First-principles data

Crystal  Case  Theory  Remark  ²⁹Si A-tensor principal component of least magnitude [MHz]  Middle principal silicon-29 HFC value by magnitude [MHz]  ²⁹Si HF tensor principal value Aii (largest in magnitude) [MHz]
4H-carborundum  Be substitutional on Si, 4H polytype, charge 0, spin 1, on the hexagonal site of Si, about Cs symmetry, nucleus: Si with 4 C at 1.87 to 1.89 Å, 1.87 Å from the atom with the most spin, mean of 2 alike  HSE06  the isotropic part lacks core polarization  11.3  11.5  12.1